HCN adsorbed on Al/Co-terminated CoAl(110) precovered with 2.2 I per nm², 0.91 nm² cell by RPBE//rev-vdW-DF2 (remark: the same calculation in rev-vdW-DF2 missed its lab check on clean surfaces) -> adsorption energy (negative if bound) -1.51 eV, change in adsorption energy from the clean surface (positive if weaker) -0.03 eV
gas-phase ligand exchange MoCp2Cl2 + AlCl3 → MoCpCl3 + AlCpCl2 by ωB97M-V//ωB97X-D3(BJ) -> Eckart tunneling factor at the highest transition state (100 °C, triplet path) 1, Eckart tunneling factor at the highest transition state (200 °C, triplet path) 1, Eckart tunneling factor at the highest transition state (300 °C, triplet path) 1, Eckart tunneling factor at the highest transition state (400 °C, triplet path) 1
Ru at the Σ7 (321) symmetric tilt boundary with a [$\bar{1}$11] tilt axis in bcc molybdenum, substituting for Mo, 1.08 solute atoms per nm² by DFT-r2SCAN -> shortest Ru-Mo distance 2.49 Å, Bader charge of the Ru solute -0.95 e, expansion normal to the boundary, relative to the clean one -0.04 Å
amorphous-phase Zn$_{2}$SiO$_{4}$, reaction Si-O + H2 → Si-H + H-O of one molecule with one Si-O bond, at one 1.6 Å bond picked for a low transition state, with the attacked Si bonded to 4 O, and the leaving O to 1 Si and 1 Zn at an angle of 109° to the bond by rev-vdW-DF2 on r²SCAN+rVV10 geometries (remark: barely checked against measurements; a learned potential made the glass; probably about 0.2 eV too low, to judge by coupled cluster on molecules; the search is unsure in glasses with a metal; reducing the cations instead may be far more favourable; the highest of 2 saddles; a higher saddle may lie on the way) -> transition-state energy (relative to the free gas and the empty glass) 1.07 eV
gaseous GaMe2(OCH2CF3), name: dimethyl(2,2,2-trifluoroethoxo)gallium by G0W0@ωB97X-D3(BJ)//ωB97X-D3(BJ) (remark: not checked against measurements) -> binding energy of occupied level 20 (counted from the highest, with levels of like energy grouped) 26.2 eV, binding energy of occupied level 21 (counted from the highest, with levels of like energy grouped) 30.8 eV, binding energy of occupied level 22 (counted from the highest, with levels of like energy grouped) 38.0 eV, binding energy of occupied level 23 (counted from the highest, with levels of like energy grouped) 40.7 eV
In in place of one Ti atom 3.8 Å below the Si/Ti-terminated Ti5Si3(0001) surface by rev-vdW-DF2 (remark: this method missed its lab check on pure metals) -> substitution energy (In taken from gaseous InH3 minus 3/2 H2, Ti returned to solid Ti) 0.46 eV
4H-SiC in P6$_{3}$mc, magnesium–carbon complex (Mg$_{Si}$–C$_{Si}$), on the quasi-cubic site of Si and the quasi-cubic site of Si, net spin 1 μB at charge -1 and 0 μB at charge -2 by DFT-HSE06 (remark: such values missed their lab check) -> emission width at 0 K (electron capture at charge -1) 0.45 eV, emission width at 0 K (hole capture at charge -2) 0.40 eV
one Sc atom on free-standing single-layer h-BN with an SW (55-77) defect by r²SCAN+rVV10 (remark: this method missed its lab check) -> binding energy (at its deepest site, against the free atom, positive if bound) 5.00 eV, energy relative to bulk Sc (at its deepest site) -0.80 eV, energy relative to an adatom on the pristine sheet (at its deepest site) -4.35 eV
baddeleyite (ZrO$_{2}$), oxygen self-interstitial (O$_{i}$), net spin 0 μB at charge 0 and 1 μB at charge -1 by HISS (remark: a lower electronic state was found; one charge is never the lowest (negative U); one vibration describes it poorly; from an extrapolated curve; such barriers missed their lab check, and real ones can be far lower) -> classical capture barrier from the configuration-coordinate curves (electron capture at charge 0) 0.23 eV, Marcus capture barrier (electron capture at charge 0) 0.11 eV
the reaction Co(CH3N(CH3)CH2CHN(CH3)CH3)Cl2* → CoCl2* + CH3N(CH3)CH2CHN(CH3)CH3* on Co(0001) by rev-vdW-DF2 (remark: this method puts whole depositions too far uphill) -> reaction energy (each species adsorbed separately) -0.73 eV
α-cristobalite SiO$_{2}$(101) surface with 4.9 single silanol groups/nm², reaction La-O-H* + ZrCl4 → La-O-ZrCl3* + HCl (next cycle's ligand exchange; following O-H* + LaCp3 → O-La(C5H5)2* + CpH and then O-La(C5H5)2* + H2O → O-La(C5H5)(OH)* + CpH and then O-La(C5H5)(OH)* + H2O → O-La(OH)2* + CpH; the grafted La is bonded to two O and two OH of the surface), 1.63 nm² cell by HSE06-D3(BJ)//r²SCAN+rVV10 (remark: r2SCAN+rVV10 missed its lab check on barriers; a lower path may exist; the starting surface has a lower form) -> activation barrier (from the adsorbed state) 1.18 eV, transition-state energy (relative to the separated reactants) -1.16 eV, reverse barrier (from an intermediate) 0.30 eV, overall barrier (largest rise from any state to a later one, desorption included) 1.40 eV
amorphous In-Ga-Zn oxide (In:Ga:Zn = 1:4:1), Ga atom (bonded to 4 O; to 6 O without the defect; 2.00 Å from the defect) at an O vacancy (charge 0; the missing O was bonded to 3 Ga; nearest metals Ga at 1.4 Å, Ga at 1.7 Å, Ga at 2.0 Å, Ga at 3.3 Å and Ga at 3.7 Å) by HSE06 on r²SCAN geometries (remark: such values missed their lab check; a learned potential made the glass; includes a lasting rearrangement of the glass) -> quadrupole coupling C_Q of ⁷¹Ga -12.8 MHz
cubic BP in F$\bar{4}$3m, decohesion between adjacent (100) planes, cut between atomic planes 1.13 Å apart, with P outermost on one side and B on the other by DFT-r2SCAN (remark: on a k-mesh that may miss the band edges) -> calculated band gap (at a rigid opening of 1.4 Å) 0.00 eV, calculated band gap (at a rigid opening of 1.9 Å) 0.00 eV, calculated band gap (at a rigid opening of 2.6 Å) 0.00 eV, calculated band gap (at a rigid opening of 3.6 Å) 0.00 eV
MoSi2 in I4/mmm, F trapped at a vacancy of Mo, F next to 1 Si by DFT-r2SCAN (remark: not checked against measurements) -> binding energy of interstitial F to the vacancy (positive if they attract, without zero-point energy) 4.30 eV, binding energy of interstitial F to the vacancy (positive if they attract, with zero-point energy) 4.31 eV
amorphous InGaZnO$_{4}$ with 6.9 OH groups/nm², surface Ga atom (bonded to 3 O, and to N of the adsorbate; 1.2 Å below the adsorbate-free surface's top heavy atom) beside intact adsorbed Ga(NMe2)3, coverage 0.86 per nm² by r²SCAN on r²SCAN+rVV10 geometries (remark: one small patch, and a learned potential made the glass; the surface is metastable, as it has a lower form; a bond of the surface opens) -> Bader charge of Ga (ground state) 1.85 e, Bader charge of Ga (with the core hole, counting its charge) 2.22 e
amorphous Si3N4 with 4.3 NH2 and 4.3 NH per nm², etch step (*N)SiF3 + HCl(g) → *NH + SiClF3(g) (HCl breaking the last Si-N back bond; once the site has reacted with 2 HF), at the Si that starts bonded to F at 1.57, F at 1.58, F at 1.59 and N at 1.68 Å, whose 1.68 Å bond breaks, 1.16 nm² cell by transition-state theory on r²SCAN+rVV10 (remark: this method missed its lab check on barriers; a higher saddle may lie on the way; its edge-sharing tetrahedra may be unusually reactive; one patch of a glass that a learned potential made; one site of one small amorphous model; the reference surface relaxed to a lower form; the surface is metastable, as it has a lower form) -> log10 of the rate of crossing the barrier in s⁻¹ (from the gas at 1 Torr, per free site, 250 °C) -18.1, log10 of the rate of crossing the barrier in s⁻¹ (from the gas at 1 Torr, per free site, 600 °C) -9.9